Compound & Space group & System & Theory & Remark & Result & expt. \\
\hline
UNi2P2 & I4/mmm & +1.5% axial strain in the [110] direction & PBEsol & - & spin polarisation near the Fermi level 42.58 %; largest spin moment on one atom 1.407 μB; energy relative to the unstrained cell 1.719 meV/atom; uniaxial stress, positive in tension 2.828 GPa & - \\
Ti4TaGe5 & P4/mmm & - & PET-OMat-S (machine-learned potential) & without LO-TO splitting & highest zone-center phonon frequency 271 cm-1 & - \\
CuHg2AlSe4 & Cm & -1% uniaxial strain along [001] & r2SCAN & - & longest distance from Cu to its first shell of neighbours 2.570 Å; mean transverse strain 0.296 % & - \\
Fe7Co2Al3 & Immm & Immm order with 33% unlike pairs & HSE06 & doubtful: it includes the strain energy of another functional's geometry & formation energy -0.16 eV/atom & - \\
As2S2Se & R3m & +1% biaxial strain in the (0001) plane & DD-RSH-CAM & - & theoretical band gap 0.88 eV & unstrained As2S2Se (amorphous): optical gap 1.79 eV (298 K, photon energy where absorption coefficient is about 8 cm-1, optical transmission) \\
CaBiO3 & R-3 & - & r²SCAN+D3(BJ) & - & mean electron effective mass 0.46 m_e & - \\
BaLuCuFeO5 & P4mm & - & r²SCAN+rVV10 & not the ground state & net magnetic moment 0.54 μB/atom & - \\
LaYMnRh2 & Pmmn & - & optPBE-vdW & doubtful: it includes the strain energy of another functional's geometry & formation energy -0.57 eV/atom & - \\
CdSiP2 chalcopyrite & - & - & HSE06 & - & volume 21.2 Å³/atom & - \\
W3MoSe4Te4 & Cm & -1% uniaxial strain along [100] & rev-vdW-DF2 & - & hole mass (harmonic mean over directions) 1.247 m_e; energy relative to the unstrained cell 0.384 meV/atom; uniaxial stress, positive in tension -0.458 GPa & - \\
HgSnSe & P4/nmm & - & r2SCAN & - & formation energy -0.27 eV/atom & - \\
Lu4SnSiS2 & I-4m2 & - & r2SCAN & - & bulk modulus 76 GPa & - \\
C6H12N2O8 & P-1 & - & rVV10 & - & formation energy -0.78 eV/atom & - \\
Ca2Rh & Pnma & - & HISS & - & density of states within about 0.4 eV of the Fermi level 0.381 states/eV per atom; energy relative to the Fm-3m structure -64.31 meV/atom & - \\
KSbI4 & C2/m & +1.5% equibiaxial strain in (100) & MACE-MPA-0+D3(BJ) (machine-learned potential) & - & energy relative to the unstrained cell 1.185 meV/atom; mean in-plane stress, positive in tension 0.271 GPa & - \\
CdHgSSe & I-4m2 & - & revTPSS & doubtful: it includes the strain energy of another functional's geometry & energy relative to the Pmm2 order -0.804 meV/atom & - \\